We ran r2SCAN on monoclinic Gd2Fe3Ni7 [C2/m] and found that its ΔH_f is -0.2 eV/atom.
When Ca2MgN [R-3m] is calculated with r2SCAN, the ΔH_f is -0.6 eV/atom.
We ran r2SCAN+rVV10 on tetragonal Sn5Te4Se [I4/m] and found that its ΔH_f is -0.3 eV/atom.
When Pt3P3S3Cl [Cc] is calculated with r2SCAN, the ΔH_f is -0.7 eV/atom.